A Ga atom (bonded to 5 O at 1.84 to 2.03 Å) in amorphous Ga-Zn-O with Ga:Zn = 5:1 (pristine, quenched model 4) was studied in LAK on r²SCAN geometries (remark: such values missed their lab check; a learned potential made the glass), where its gallium-71 quadrupolar coupling C_Q equals -8.6 MHz.